HgCd2Se3 (Cc) / HSE06 with spin–orbit coupling / undoped Seebeck coefficient at 600 K in the density-of-states scattering model: -662 uV/K / undoped Seebeck coefficient at 900 K in the density-of-states scattering model: -432 uV/K
intermetallic BaSrSn (Pnma) / r2SCAN with spin–orbit coupling (remark: The undoped crystal's own electrons and holes change the coefficient by 10 μV/K or more up to 10¹⁹ per cm³ at 600 K and up to 10²⁰ at 900 K, and the second set's often at heavier doping and lower temperature too. Those values, of which some even have their sign reversed, hang on the gap, and on giving electrons and holes the same relaxation time. r2SCAN usually makes a gap too narrow. HSE06 gives these bands a gap of 0.33 eV) / undoped Seebeck coefficient at 300 K in the density-of-states scattering model: -316 uV/K / undoped Seebeck coefficient at 600 K in the density-of-states scattering model: -134 uV/K / undoped Seebeck coefficient at 900 K in the density-of-states scattering model: -76 uV/K
magnesium mercury sulfide (MgHgS2) (P3m1) / r2SCAN with spin–orbit coupling (remark: The undoped crystal's own electrons and holes change the coefficient by 10 μV/K or more up to 10¹⁸ per cm³ at 900 K, and the second set's often at heavier doping and lower temperature too. Those values hang on the gap, and on giving electrons and holes the same relaxation time. r2SCAN usually makes a gap too narrow. HSE06 gives these bands a gap of 1.72 eV) / undoped Seebeck coefficient at 600 K in the density-of-states scattering model: -933 uV/K / undoped Seebeck coefficient at 900 K in the density-of-states scattering model: -616 uV/K
barium yttrium copper sulfide (BaYCuS3) (Cmcm) / r2SCAN with spin–orbit coupling / undoped Seebeck coefficient at 900 K in the density-of-states scattering model: -756 uV/K